* In₆GaSb₇ [C2/m], point defect Zn_In (site 1 of 3), 1 in 18: PET-MAD-S 1.6 (machine-learned potential) substitutional energy 0.5 eV
* Sc5CNCl7 [P-1], far pair: PET-MAD-S 1.6 (machine-learned potential) defect–defect interaction energy (negative if attractive) -0.693 eV
* Na₃Ba₃PBi₂ (101̄0) surface [P6̄2m], 7.2 Å film: DFT (r2SCAN) surface energy per unit area 0.6 J m⁻²
* BeZn₃S₂Se₂ (112̄0) surface [R3m], 7.6 Å film: hybrid DFT (HSE06) electron affinity (EA) 3.1 eV
* BaNiSnGe₂ [I4mm]: SevenNet-0 (machine-learned potential) E_f -0.5 eV/atom
* Nb₇Ir₆ (101̄1) surface [R3̄m], 13.4 Å film: DFT-LDA electronic DOS in a window of about ±0.2 eV centered on the Fermi energy 1.032 states/eV per atom
* WRuO₄ [Cmmm]: DFT (PBEsol) E_f -1.6 eV/atom
* LaYAg₂O₂ [Imma]: LAK (remark: doubtful: it includes the strain energy of another functional's geometry) E_f -2.2 eV/atom
* ZnCN2 [I-42d], Hg substituting for Zn, 1 in 12: DFT-LDA (remark: doubtful: it includes the strain energy of another functional's geometry) substitutional energy 2.4 eV
* BaPdAlSi2 [I-4m2], La substituting for Ba, 1 in 5: WC electronic DOS in a window of about ±0.4 eV centered on the Fermi energy 0.252 states/eV per atom
* germanium disulfide (GeS₂) [Fdd2], point defect Sn_S (site 1 of 3), 1 in 24: DFT (r2SCAN) (remark: doubtful: it relaxed to a cell whose proportions differ from the given one's by over 8%) substitutional energy 1.4 eV
* RhPt2Ge4 [C2/m]: DFT (r2SCAN) V/N 17 A^3/atom